low-cristobalite SiO2(101) (single-silanol coverage: 4.9 nm⁻²), band of the C-H stretch of CH bonded to two C and Hf (10 modes per cell) at the reacting site after the step O-H* + HfCp2Me2 → O-Hf(C5H5)2Me* + CH4, 1.6 nm² supercell by r²SCAN+rVV10 (remark: such values missed their lab check in r2SCAN+rVV10; the product may have lower forms) => harmonic frequency ω of the band's lowest-frequency mode 3202 cm-1, ν̃_harm of the band's highest-wavenumber component 3240 cm-1